Simulation summary

Within WC, PtPdNi2 (space group No. 12) (uniaxial [100] strain of +2%) is found to have a total magnetic moment per atom of 0.51 Bohr magnetons per atom.

ordered Hg0.5Zn0.5S (space group No. 186) (uniaxial [11-20] strain of +2.4%) was studied in r²SCAN (remark: without LO-TO splitting), where its highest Γ-point phonon frequency equals 330 cm-1.

Within PBEsol, YAl3O6 (space group No. 146) is found to have an effective mass of electrons of 0.43 m0.

HfNbSiGe (space group No. 25) was studied in PBEsol, where its V/N equals 16.7 A^3/atom.

Within PET-MAD-S 1.6+D3(BJ) (machine-learned potential), InB5N3Sb3 (space group No. 5) (remark: without LO-TO splitting) is found to have a highest Γ-point phonon frequency of 1429 cm-1.

CsKPtF6 (space group F-43m) was studied in LDA, where its formation energy from the elements equals -2.34 eV atom⁻¹.

InSbTe3 (space group No. 12) was studied in PBE+D3(BJ), where its crystallographic density D_x equals 6.729 g cm⁻³, its nearest-neighbor distance averaged over all atoms equals 2.894 Å, its unit-cell parameter a equals 15.68 Å, its lattice parameter b equals 4.311 Å, its c lattice constant equals 9.044 Å and its ∠(a, c) of the conventional cell equals 91.16 deg.

Within PBEsol, Hf2CN (space group No. 12) (uniaxial [100] strain of -2%) is found to have a unit-cell parameter a of 10.46 Å, a lattice parameter b of 3.239 Å, a c lattice constant of 9.128 Å, a crystallographic density D_x of 13.58 g cm⁻³, a nearest-neighbor distance averaged over all atoms of 2.241 Å and a shortest C–neighbor distance in the first coordination shell of 2.217 Å.

ordered Cd0.25Zn0.75O (space group No. 156) (biaxially strained by +0.75% in the (0001) plane) was studied in MACE-MPA-0 (machine-learned potential), where its E(ε) − E(0) equals 0.783 meV per atom and its average of the two in-plane principal stresses (tension taken as positive) equals 1.228 GPa.

Within r²SCAN, InSc2AlN4 (space group P-4m2) is found to have a K_0 of 157 GPa.

Within PBEsol, Zr2HfN3 (space group No. 164) is found to have a formation energy from the elements of -1.92 eV atom⁻¹.

MgGe2TeO6 (space group Fm-3m) was studied in r²SCAN, where its V/N equals 11.8 A^3/atom.

MoSeTe (space group P-6m2) was studied in rev-vdW-DF2, where its effective mass of electrons equals 0.70 m0.

VTaSe4 (space group No. 65) (uniaxial [001] strain of -1.5%) was studied in PBE, where its near-Fermi-level density of states (DOS, window half-width ≈ 0.2 eV) equals 0.684 states/eV per atom, its electron spin polarization in an energy window around E_F equals 69.77 %, its maximum local spin moment equals 1.532 μ_B, its E(ε) − E(0) equals 0.904 meV per atom and its uniaxial stress (tension positive) equals -0.899 GPa.

Within PBE, ordered Hf0.5Zr0.5N (space group No. 12) (uniaxial [100] strain of +1%) is found to have a near-Fermi-level density of states (DOS, window half-width ≈ 0.4 eV) of 0.320 states/eV per atom, an E(ε) − E(0) of 1.147 meV per atom and a uniaxial stress (tension positive) of 3.226 GPa.

Within PBEsol, AuGa3 (space group Pm-3n) is found to have a V/N of 17.6 A^3/atom.